Computed values

Formula & System & Functional & Result \\
\hline
reaction of adsorbed Al(CH₃)₂ with adsorbed RhCl(CO)₂ to form adsorbed Al(CH₃)₂Cl and Rh(CO)₂ on Rh(100) & - & rev-vdW-DF2 & breaking Rh-Cl bond distance at the TS 4.21 Å; Al···Cl distance in the TS geometry (bond making) 2.76 Å; rigid-slab imaginary frequency at the first-order saddle point, given as a positive number 116 cm-1; total net Bader charge of the adsorbed species in the TS geometry 0.53 e; ΔE_ZPE‡ for the forward reaction 0.04 eV \\
elementary step RhCl(CO)₂* → Rh(CO)₂* + Cl* on RhAl(110) (Al/Rh termination, C₂H₅ precoverage 4.0 nm⁻²) & 1.01 nm² cell & rev-vdW-DF2 & breaking Rh-Cl bond distance at the TS 2.79 Å; rigid-slab imaginary frequency at the first-order saddle point, given as a positive number 59 cm-1; total net Bader charge of the adsorbed species in the TS geometry -1.17 e; ΔE_ZPE‡ for the forward reaction -0.01 eV \\